First-principles data

| Compound | Symmetry | Functional | Orientationally averaged electronic relative permittivity εr,∞ | Zero-frequency electronic refractive index (directional average) |
|---|---|---|---|---|
| Li2MgBr4 | Cmmm | BLYP | 3.265 | 1.807 |